First-principles data

a-In–Ga–Zn–O with cation ratio In:Ga:Zn = 1:2:1, O atom (bonded to 2 In and 2 Ga; 3.87 Å from the defect) at interstitial H (charge +1; as a hydroxyl; nearest metals Ga at 2.5 Å, Ga at 2.5 Å, In at 2.6 Å, Ga at 2.9 Å and Ga at 3.3 Å); LAK on r2SCAN geometries (remark: such values missed their lab check; a learned potential made the glass); quadrupole coupling C_Q of ¹⁷O 2.92 MHz
amorphous In-Ga-Zn oxide (In:Ga:Zn = 5:1:6), O atom (of a hydroxyl; neighbours Zn at 1.94 Å (which has 4 O), Zn at 2.22 Å (5 O), In at 2.26 Å (6 O); H at 0.991 Å; 0.99 Å from the defect) at interstitial H (charge +1; as a hydroxyl; nearest metals Zn at 2.2 Å, Zn at 2.3 Å, Zn at 2.4 Å, In at 2.8 Å and In at 2.9 Å); DFT-r2SCAN (remark: such values missed their lab check; a learned potential made the glass; the sign means little, as η is near 1); quadrupole coupling C_Q of ¹⁷O 4.42 MHz; field-gradient asymmetry η 0.94